r2SCAN gives Zr4As3 (I-43d) a mean Bader basin volume V_Bader of Zr of 15.6 Å3 and a mean Bader basin volume V_Bader of As of 24.5 Å3.
r2SCAN gives Au4Cu2Pd5 (C2/m) a mean Bader basin volume V_Bader of Pd of 15.2 Å3, a mean Bader basin volume V_Bader of Cu of 11.4 Å3 and a mean Bader basin volume V_Bader of Au of 17.3 Å3.
r2SCAN gives Hf2GeSb (P63/mmc) a mean Bader basin volume V_Bader of Hf of 15.2 Å3, a mean Bader basin volume V_Bader of Ge of 26.0 Å3 and a mean Bader basin volume V_Bader of Sb of 31.5 Å3.
r2SCAN gives Bi2Sr2O7 (Imma) a mean Bader basin volume V_Bader of Sr of 17.1 Å3, a mean Bader basin volume V_Bader of Bi of 12.9 Å3 and a mean Bader basin volume V_Bader of O of 15.2 Å3.
r2SCAN gives Al2Ni2Ca (P4/nmm) a mean Bader basin volume V_Bader of Ca of 13.3 Å3, a mean Bader basin volume V_Bader of Ni of 24.7 Å3 and a mean Bader basin volume V_Bader of Al of 10.4 Å3.
r2SCAN predicts that Rb2W3O12Te (P31c) has a mean Bader basin volume V_Bader of Rb of 28.4 Å3, a mean Bader basin volume V_Bader of W of 8.9 Å3, a mean Bader basin volume V_Bader of Te of 16.6 Å3 and a mean Bader basin volume V_Bader of O of 15.2 Å3.
r2SCAN gives In2Ni6C (Fm-3m) a mean Bader basin volume V_Bader of Ni of 11.5 Å3, a mean Bader basin volume V_Bader of In of 14.7 Å3 and a mean Bader basin volume V_Bader of C of 7.8 Å3.
r2SCAN gives Mg3Sc2Y3 (Immm) a mean Bader basin volume V_Bader of Y of 25.5 Å3, a mean Bader basin volume V_Bader of Sc of 23.5 Å3 and a mean Bader basin volume V_Bader of Mg of 31.0 Å3.
r2SCAN predicts that Ti6MnCo5 (Immm) has a mean Bader basin volume V_Bader of Ti of 9.8 Å3, a mean Bader basin volume V_Bader of Mn of 16.4 Å3 and a mean Bader basin volume V_Bader of Co of 16.7 Å3.
r2SCAN gives Al4GaAu3Ba2 (P-4m2) a mean Bader basin volume V_Bader of Ba of 25.3 Å3, a mean Bader basin volume V_Bader of Au of 34.3 Å3, a mean Bader basin volume V_Bader of Ga of 24.6 Å3 and a mean Bader basin volume V_Bader of Al of 12.1 Å3.
r2SCAN+rVV10 predicts that Sn2Sr5P6 (Pbam) has a mean Bader basin volume V_Bader of Sr of 19.4 Å3, a mean Bader basin volume V_Bader of Sn of 22.1 Å3 and a mean Bader basin volume V_Bader of P of 34.4 Å3.
r2SCAN predicts that InPd7Te2 (I4/mmm) has a mean Bader basin volume V_Bader of Pd of 17.9 Å3, a mean Bader basin volume V_Bader of In of 14.8 Å3 and a mean Bader basin volume V_Bader of Te of 21.4 Å3.
r2SCAN predicts that Zn4AuCu15 (P4/mmm) has a mean Bader basin volume V_Bader of Cu of 11.9 Å3, a mean Bader basin volume V_Bader of Au of 17.9 Å3 and a mean Bader basin volume V_Bader of Zn of 11.7 Å3.
r2SCAN predicts that ZnCa5 (P4/mmm) has a mean Bader basin volume V_Bader of Ca of 34.3 Å3 and a mean Bader basin volume V_Bader of Zn of 47.8 Å3.
r2SCAN gives AlWNb14 (P4/mmm) a mean Bader basin volume V_Bader of Nb of 17.6 Å3, a mean Bader basin volume V_Bader of W of 20.9 Å3 and a mean Bader basin volume V_Bader of Al of 16.8 Å3.
r2SCAN gives W3Sc2Ge4 (P21/c) a mean Bader basin volume V_Bader of Sc of 11.0 Å3, a mean Bader basin volume V_Bader of W of 17.6 Å3 and a mean Bader basin volume V_Bader of Ge of 18.4 Å3.